| Crystal | Space group | Theory | Remark | Result |
|---|---|---|---|---|
| Ca3SnSi2O9 | #14 | r²SCAN | - | elastic constant (C11) 220 GPa; elastic constant (C12) 81.9 GPa; elastic constant (C13) 73.0 GPa; elastic constant (C22) 190 GPa; elastic constant (C23) 76.8 GPa; elastic constant (C33) 198 GPa |
| C6H6Au2N4Sn | C2/c | r²SCAN+rVV10 | - | elastic constant (C46) -1.5 GPa |
| Au4GaSn2Sb | P2/m | r²SCAN | elastically unstable | elastic constant (C11) 101 GPa; elastic constant (C12) 63.2 GPa; elastic constant (C13) 82.8 GPa; elastic constant (C22) 121 GPa; elastic constant (C23) 85.2 GPa; elastic constant (C33) 82.9 GPa |
| TaW | #227 | r²SCAN | - | elastic constant (C11) 382 GPa; elastic constant (C12) 198 GPa; elastic constant (C44) 65.9 GPa |
| La6Zn5Ge | #65 | r²SCAN | - | elastic constant (C44) 32.8 GPa; elastic constant (C55) 33.5 GPa; elastic constant (C66) 18.3 GPa |
| Na2Tm2B2TeO10 | P21/c | r²SCAN | - | elastic constant (C11) 187 GPa; elastic constant (C12) 88.8 GPa; elastic constant (C13) 65.8 GPa; elastic constant (C22) 200 GPa; elastic constant (C23) 68.8 GPa; elastic constant (C33) 214 GPa |
| BaRhIn2 | Cmcm | r²SCAN | - | elastic constant (C11) 94.4 GPa; elastic constant (C12) 28.5 GPa; elastic constant (C13) 67.3 GPa; elastic constant (C22) 46.3 GPa; elastic constant (C23) 28.6 GPa; elastic constant (C33) 88.2 GPa |
| AgBi3O2(PO4)2 | #1 | r²SCAN | - | elastic constant (C44) 24.7 GPa; elastic constant (C55) 27.6 GPa; elastic constant (C66) 29.6 GPa; elastic constant (C14) -4.4 GPa; elastic constant (C15) -8.1 GPa; elastic constant (C16) 6.8 GPa |